DFT results

1. Ba3P4 (Fdd2), electrons: r2SCAN + SOC (remark: The undoped crystal's own electrons and holes change the coefficient by 10 μV/K or more up to 10¹⁸ per cm³ at 600 K and up to 10¹⁹ at 900 K, and the second set's often at heavier doping and lower temperature too. Those values hang on the gap, and on giving electrons and holes the same relaxation time. r2SCAN usually makes a gap too narrow. HSE06 gives these bands a gap of 1.09 eV) (S²σ/τ)_max at T = 300 K 7.5 ×10¹⁰ W/(m K² s), (S²σ/τ)_max at T = 600 K 22 ×10¹⁰ W/(m K² s), (S²σ/τ)_max at T = 900 K 35 ×10¹⁰ W/(m K² s)
2. AgLaCaF$_6$ (P3, trigonal), electron transport: HSE06 + SOC (S²σ/τ)_max at T = 300 K 3.4 ×10¹⁰ W/(m K² s), (S²σ/τ)_max at T = 600 K 9.0 ×10¹⁰ W/(m K² s), (S²σ/τ)_max at T = 900 K 15 ×10¹⁰ W/(m K² s)
3. diopside (MgCaSi$_2$O$_6$), electron transport: r2SCAN + SOC (S²σ/τ)_max at T = 300 K 2.8 ×10¹⁰ W/(m K² s), (S²σ/τ)_max at T = 600 K 7.8 ×10¹⁰ W/(m K² s), (S²σ/τ)_max at T = 900 K 14 ×10¹⁰ W/(m K² s)
4. D022 NbAl3 (I4/mmm), electrons: r2SCAN + SOC (remark: The undoped crystal's own electrons and holes change the coefficient by 10 μV/K or more up to 10²⁰ per cm³ at 300 K, up to 10²⁰ at 600 K and up to 10²¹ at 900 K, and the second set's often at heavier doping and lower temperature too. Those values, of which some even have their sign reversed, hang on the overlap, and on giving electrons and holes the same relaxation time. HSE06 gives these bands no gap) (S²σ/τ)_max at T = 300 K 1.1 ×10¹⁰ W/(m K² s), (S²σ/τ)_max at T = 600 K 3.3 ×10¹⁰ W/(m K² s), (S²σ/τ)_max at T = 900 K 5.8 ×10¹⁰ W/(m K² s)
5. GaInMgSe$_4$ (I$\bar{4}$, tetragonal), electron transport: r2SCAN + SOC (S²σ/τ)_max at T = 300 K 1.8 ×10¹⁰ W/(m K² s), (S²σ/τ)_max at T = 600 K 5.0 ×10¹⁰ W/(m K² s), (S²σ/τ)_max at T = 900 K 8.8 ×10¹⁰ W/(m K² s)
6. Pd$_2$GeO$_6$ (C2/m, monoclinic), electron transport: r2SCAN + SOC (S²σ/τ)_max at T = 300 K subject to abs(S) ≥ 100 μV/K 6.2 ×10¹⁰ W/(m K² s)
7. Sb$_2$Se$_2$S (R3m, rhombohedral), electron transport: HSE06 + SOC (S²σ/τ)_max at T = 300 K subject to abs(S) ≥ 100 μV/K 2.6 ×10¹⁰ W/(m K² s), (S²σ/τ)_max at T = 600 K subject to abs(S) ≥ 100 μV/K 8.2 ×10¹⁰ W/(m K² s)
8. Ga$_2$SrAs$_2$ (P2/m, monoclinic), electron transport: HSE06 + SOC (S²σ/τ)_max at T = 300 K subject to abs(S) ≥ 100 μV/K 1.8 ×10¹⁰ W/(m K² s)
9. La$_2$O$_3$ (R$\bar{3}$c, rhombohedral), electron transport: HSE06 + SOC (S²σ/τ)_max at T = 300 K subject to abs(S) ≥ 100 μV/K 3.1 ×10¹⁰ W/(m K² s), (S²σ/τ)_max at T = 600 K subject to abs(S) ≥ 100 μV/K 8.9 ×10¹⁰ W/(m K² s)
10. WZnO$_4$ (P2$_1$/c, monoclinic), valence-band holes: r2SCAN + SOC (remark: The undoped crystal's own electrons and holes change the coefficient by 10 μV/K or more up to 10¹⁸ per cm³ at 900 K, and the second set's often at heavier doping and lower temperature too. Those values hang on the gap, and on giving electrons and holes the same relaxation time. r2SCAN usually makes a gap too narrow. HSE06 gives these bands a gap of 2.03 eV) (S²σ/τ)_max at T = 300 K subject to abs(S) ≥ 100 μV/K 3.7 ×10¹⁰ W/(m K² s)
11. tetragonal InAgSe$_2$, valence-band holes: r2SCAN + SOC (remark: The undoped crystal's own electrons and holes change the coefficient by 10 μV/K or more up to 10¹⁸ per cm³ at 600 K and up to 10¹⁹ at 900 K, and the second set's often at heavier doping and lower temperature too. Those values, of which some even have their sign reversed, hang on the gap, and on giving electrons and holes the same relaxation time. r2SCAN usually makes a gap too narrow. HSE06 gives these bands a gap of 0.90 eV) (S²σ/τ)_max at T = 300 K subject to abs(S) ≥ 100 μV/K 6.5 ×10¹⁰ W/(m K² s)
12. Ag$_2$GeP$_2$ (I$\bar{4}$2d, tetragonal), valence-band holes: r2SCAN + SOC (remark: The undoped crystal's own electrons and holes change the coefficient by 10 μV/K or more up to 10¹⁹ per cm³ at 300 K, up to 10¹⁹ at 600 K and up to 10²⁰ at 900 K, and the second set's often at heavier doping and lower temperature too. Those values, of which some even have their sign reversed, hang on the overlap, and on giving electrons and holes the same relaxation time. r2SCAN can close a real gap. HSE06 gives these bands a gap of 0.19 eV) (S²σ/τ)_max at T = 300 K 1.4 ×10¹⁰ W/(m K² s), (S²σ/τ)_max at T = 600 K 4.3 ×10¹⁰ W/(m K² s), (S²σ/τ)_max at T = 900 K 10 ×10¹⁰ W/(m K² s)
13. HgAg$_2$GeTe$_2$S$_2$ (Fmm2, orthorhombic), valence-band holes: r2SCAN + SOC (remark: The undoped crystal's own electrons and holes change the coefficient by 10 μV/K or more up to 10¹⁹ per cm³ at 300 K, up to 10²⁰ at 600 K and up to 10²⁰ at 900 K, and the second set's often at heavier doping and lower temperature too. Those values, of which some even have their sign reversed, hang on the overlap, and on giving electrons and holes the same relaxation time. r2SCAN can close a real gap. HSE06 gives these bands a gap of 0.43 eV) (S²σ/τ)_max at T = 300 K 17 ×10¹⁰ W/(m K² s), (S²σ/τ)_max at T = 600 K 37 ×10¹⁰ W/(m K² s), (S²σ/τ)_max at T = 900 K 49 ×10¹⁰ W/(m K² s)
14. Li2ZnSnS4 (Pc), electrons: HSE06 + SOC (S²σ/τ)_max at T = 300 K subject to abs(S) ≥ 100 μV/K 2.5 ×10¹⁰ W/(m K² s), (S²σ/τ)_max at T = 600 K subject to abs(S) ≥ 100 μV/K 18 ×10¹⁰ W/(m K² s)
15. AgCu2PSe4 (I-42m), holes: r2SCAN + SOC (remark: The undoped crystal's own electrons and holes change the coefficient by 10 μV/K or more up to 10¹⁸ per cm³ at 600 K and up to 10¹⁹ at 900 K, and the second set's often at heavier doping and lower temperature too. Those values, of which some even have their sign reversed, hang on the gap, and on giving electrons and holes the same relaxation time. r2SCAN usually makes a gap too narrow. HSE06 gives these bands a gap of 1.22 eV) (S²σ/τ)_max at T = 300 K subject to abs(S) ≥ 100 μV/K 21 ×10¹⁰ W/(m K² s)
16. Sn$_2$Pt$_2$NbY (Pmn2$_1$, orthorhombic), valence-band holes: HSE06 + SOC (S²σ/τ)_max at T = 300 K 6.6 ×10¹⁰ W/(m K² s), (S²σ/τ)_max at T = 600 K 13 ×10¹⁰ W/(m K² s), (S²σ/τ)_max at T = 900 K 20 ×10¹⁰ W/(m K² s)
17. SrZrSi3O9 (P-6c2), electrons: HSE06 + SOC (S²σ/τ)_max at T = 300 K 6.0 ×10¹⁰ W/(m K² s), (S²σ/τ)_max at T = 600 K 14 ×10¹⁰ W/(m K² s), (S²σ/τ)_max at T = 900 K 19 ×10¹⁰ W/(m K² s)
18. LaAsS (Pnma, orthorhombic), valence-band holes: r2SCAN + SOC (remark: The undoped crystal's own electrons and holes change the coefficient by 10 μV/K or more up to 10¹⁸ per cm³ at 300 K, up to 10¹⁹ at 600 K and up to 10²⁰ at 900 K, and the second set's often at heavier doping and lower temperature too. Those values, of which some even have their sign reversed, hang on the gap, and on giving electrons and holes the same relaxation time. r2SCAN usually makes a gap too narrow. HSE06 gives these bands a gap of 0.11 eV) (S²σ/τ)_max at T = 300 K 9.4 ×10¹⁰ W/(m K² s), (S²σ/τ)_max at T = 600 K 12 ×10¹⁰ W/(m K² s), (S²σ/τ)_max at T = 900 K 21 ×10¹⁰ W/(m K² s)
19. KSbP2S6 (P21), holes: HSE06 + SOC (S²σ/τ)_max at T = 300 K 6.4 ×10¹⁰ W/(m K² s), (S²σ/τ)_max at T = 600 K 12 ×10¹⁰ W/(m K² s), (S²σ/τ)_max at T = 900 K 14 ×10¹⁰ W/(m K² s)
20. BiRhHf (F$\bar{4}$3m, cubic), valence-band holes: r2SCAN + SOC (remark: The undoped crystal's own electrons and holes change the coefficient by 10 μV/K or more up to 10¹⁸ per cm³ at 600 K and up to 10¹⁹ at 900 K, and the second set's often at heavier doping and lower temperature too. Those values hang on the gap, and on giving electrons and holes the same relaxation time. HSE06 gives these bands a gap of 0.76 eV) (S²σ/τ)_max at T = 300 K 8.3 ×10¹⁰ W/(m K² s), (S²σ/τ)_max at T = 600 K 27 ×10¹⁰ W/(m K² s), (S²σ/τ)_max at T = 900 K 54 ×10¹⁰ W/(m K² s)
21. Ga$_2$Cu$_2$TeSe$_3$ (C2, monoclinic), electron transport: HSE06 + SOC (S²σ/τ)_max at T = 600 K subject to abs(S) ≥ 100 μV/K 3.6 ×10¹⁰ W/(m K² s), (S²σ/τ)_max at T = 900 K subject to abs(S) ≥ 100 μV/K 7.4 ×10¹⁰ W/(m K² s)
22. Pb$_3$O$_4$ (Pbam, orthorhombic), valence-band holes: HSE06 + SOC (S²σ/τ)_max at T = 600 K subject to abs(S) ≥ 100 μV/K 8.3 ×10¹⁰ W/(m K² s), (S²σ/τ)_max at T = 900 K subject to abs(S) ≥ 100 μV/K 17 ×10¹⁰ W/(m K² s)
23. Al$_2$La$_6$SiS$_{14}$ (P3, trigonal), electron transport: HSE06 + SOC (S²σ/τ)_max at T = 300 K 6.3 ×10¹⁰ W/(m K² s), (S²σ/τ)_max at T = 600 K 12 ×10¹⁰ W/(m K² s), (S²σ/τ)_max at T = 900 K 16 ×10¹⁰ W/(m K² s)
24. ScAlTeO6 (P-31c), electrons: HSE06 + SOC (S²σ/τ)_max at T = 300 K 14 ×10¹⁰ W/(m K² s), (S²σ/τ)_max at T = 600 K 32 ×10¹⁰ W/(m K² s), (S²σ/τ)_max at T = 900 K 47 ×10¹⁰ W/(m K² s)